Computed values

According to GGA-PBEsol, an unsupported Ø 1 nm nanowire with [100] axial orientation, made of Co [Fm3̄m] (26 atoms per repeat) (remark: this method missed its lab check on elements' work functions) has a Φ of 4.37 eV. At the RPBE on rescaled r²SCAN geometries level, a self-supporting film (orientation (100), thickness 0.67 nm) of NbP [I4₁md] (4 atomic layers, with 2.6 F atoms/nm² adsorbed in an ordered layer on the top face) (remark: this method missed its lab check on elements' work functions) shows a work function Φ averaged over both faces of 4.50 eV. At the r²SCAN level, a self-supporting film (orientation (111), thickness 1.24 nm) of NiSi₂ [Fm3̄m] (12 atomic layers, both faces Si-terminated and cut 0.78 Å above the next Ni layer, with 8 N atoms/nm² adsorbed in an ordered layer on the top face) (remark: this method missed its lab check on elements' work functions; the adsorbed layer is unstable against desorbing as molecules) shows a work function Φ averaged over both faces of 5.60 eV. At the RPBE on rescaled r²SCAN geometries level, an unsupported Ø 0.44 nm nanowire with [001] axial orientation, made of Al₃Hf [I4/mmm] (D022 structure, 8 atoms per repeat, as Al6Hf2) (remark: this method missed its lab check on elements' work functions; partly reconstructed from the ideal cut) shows a Φ of 4.04 eV. According to rev-vdW-DF2//r²SCAN+rVV10, adsorbate-free Mo(211) (0.97 nm² cell) (remark: r2SCAN+rVV10's magnetism here may be an artefact) has an electron work function of 4.35 eV. According to RPBE on rescaled r²SCAN geometries, a self-supporting film (orientation (110), thickness 1.13 nm) of ZrN [Fm3̄m] (7 atomic layers) (remark: this method missed its lab check on elements' work functions) has a Φ of 3.24 eV. At the r²SCAN level, a self-supporting film (orientation (100), thickness 1.03 nm) of Ta₂Si [I4/mcm] (10 atomic layers, both faces Si-terminated) (remark: this method missed its lab check on elements' work functions) shows a Φ of 4.56 eV. At the r²SCAN+rVV10 level, palladium (111) surface, bare before adsorption, with 7.6 × 10¹⁴ F atoms/cm² adsorbed (0.79 nm² cell) (remark: a rebuilt layer, which a real surface needn't reach; its electronic state is in doubt; r2SCAN+rVV10's magnetism here may be an artefact; this method missed its lab check on level shifts) shows an electron work function of 6.64 eV and a work function change relative to the unmodified surface of 1.38 eV. According to r²SCAN, a self-supporting film (orientation (0001), thickness 3.1 nm) of Pd₂Al₃ [P3̄m1] (30 atomic layers, both faces Al-terminated and cut 1.02 Å above the next Pd layer) (remark: this method missed its lab check on elements' work functions) has a Φ of 4.35 eV. At the rev-vdW-DF2 level, an adlayer of atomic O on Al/Cu-terminated θ-CuAl2(101) (1.41 nm² cell) (remark: the surface itself rearranges; may be far too high, as forms that rebuild the surface were set aside; the thin slab's top layer has slid) shows a work function at a coverage of 13.5 per nm² of 4.79 eV and an average Bader charge per adsorbate at a coverage of 13.5 nm⁻² of -1.66 e. According to PBEsol on rescaled r²SCAN geometries, a self-supporting film (orientation (001), thickness 1.19 nm) of Mo₂N [I4₁/amd] (18 atomic layers) (remark: this method missed its lab check on elements' work functions) has a Φ of 3.81 eV. According to rev-vdW-DF2, carbon adatom layer on the aluminum-terminated Ni₂Al₃(101̄1) surface (1.21 nm² cell) (remark: the surface itself rearranges) has a work function at a coverage of 9.9 per nm² of 4.32 eV, an average Bader charge per adsorbate at a coverage of 9.9 nm⁻² of -2.52 e, a work function at a coverage of 12.4 per nm² of 4.90 eV and an average Bader charge per adsorbate at a coverage of 12.4 nm⁻² of -2.37 e. According to PBEsol on rescaled r²SCAN geometries, a free-standing 1.22 nm thick (100) film of PtAl [P213] (10 atomic layers, both faces Al/Pt-terminated and cut 0.92 Å above the next Al/Pt layer, with 4.2 Cl atoms/nm² adsorbed in an ordered layer on the top face) (remark: this method missed its lab check on elements' work functions) has a work function Φ averaged over both faces of 5.15 eV. According to rev-vdW-DF2, an adlayer of SiH on Rh(100) (1.16 nm² cell) has a work function at a coverage of 10.3 per nm² of 4.68 eV, an average Bader charge per adsorbate at a coverage of 10.3 nm⁻² of 0.82 e, a work function at a coverage of 12.0 per nm² of 4.45 eV, an average Bader charge per adsorbate at a coverage of 12.0 nm⁻² of 0.85 e, a work function at a coverage of 13.8 per nm² of 4.18 eV and an average Bader charge per adsorbate at a coverage of 13.8 nm⁻² of 0.86 e. According to rev-vdW-DF2//r²SCAN+rVV10, tungsten (100) surface, bare before adsorption, with 30.0 × 10¹⁴ F atoms/cm² adsorbed (0.80 nm² cell) (remark: a rebuilt layer, which a real surface needn't reach; r2SCAN+rVV10 missed its lab check on level shifts; r2SCAN+rVV10's magnetism here may be an artefact) has an electron work function of 5.60 eV and a work function change relative to the unmodified surface of 1.03 eV. According to r²SCAN on rescaled PBEsol geometries, an unsupported Ø 0.61 nm nanowire with [110] axial orientation, made of Ni [Fm3̄m] (7 atoms per repeat) (remark: this method missed its lab check on elements' work functions) has a Φ of 4.50 eV. At the rev-vdW-DF2//r²SCAN+rVV10 level, initially bare Nb(110), after adsorbing 13.0 N per nm² (0.92 nm² cell) (remark: a rebuilt layer, which a real surface needn't reach; r2SCAN+rVV10 missed its lab check on level shifts) shows an electron work function of 4.35 eV and a work function change relative to the unmodified surface of -0.37 eV. At the r²SCAN level, an unsupported Ø 0.96 nm nanowire with [100] axial orientation, made of Mo₃Si [Pm3̄n] (24 atoms per repeat, as Mo18Si6) (remark: this method missed its lab check on elements' work functions; magnetic here, unlike the bulk, perhaps spuriously) shows a Φ of 4.31 eV. According to r²SCAN, a self-supporting film (orientation (010), thickness 3.16 nm) of HfSi₂ [Cmcm] (21 atomic layers, both faces Si-terminated and cut 2.10 Å above the next Hf layer) (remark: this method missed its lab check on elements' work functions) has a Φ of 5.34 eV. At the PBEsol on rescaled r²SCAN geometries level, a self-supporting film (orientation (101̄0), thickness 0.44 nm) of Pt₂Al₃ [P3̄m1] (4 atomic layers, both faces Al-terminated) (remark: this method missed its lab check on elements' work functions) shows a Φ of 4.08 eV. According to rev-vdW-DF2, an adlayer of iPr-dad on Ni/Si-terminated NiSi(010) (axes b < a < c) (1.73 nm² cell, iPr-dad: 1,4-diisopropyl-1,4-diazabutadiene) has a work function at a coverage of 2.9 per nm² of 3.40 eV and an average Bader charge per adsorbate at a coverage of 2.9 nm⁻² of -1.46 e. According to r²SCAN+rVV10, gold (111) surface, bare before adsorption, with 13.7 × 10¹⁴ Cl atoms/cm² adsorbed (0.87 nm² cell) (remark: a rebuilt layer, which a real surface needn't reach; this method missed its lab check on level shifts) has an electron work function of 7.60 eV and a work function change relative to the unmodified surface of 2.33 eV. According to r²SCAN+rVV10, iridium (100) surface, bare before adsorption, with 20.4 × 10¹⁴ O atoms/cm² adsorbed (1.18 nm² cell) (remark: a rebuilt layer, which a real surface needn't reach; r2SCAN+rVV10's magnetism here may be an artefact; this coverage is unstable against its neighbours, or a lower structure was missed; this method missed its lab check on level shifts) has an electron work function of 6.93 eV and a work function change relative to the unmodified surface of 1.20 eV. According to r²SCAN, a free-standing 1.05 nm diameter [110] nanowire of HfN [Fm-3m] (24 atoms per repeat, as Hf12N12) (remark: this method missed its lab check on elements' work functions; magnetic here, unlike the bulk, perhaps spuriously) has a Φ of 3.75 eV.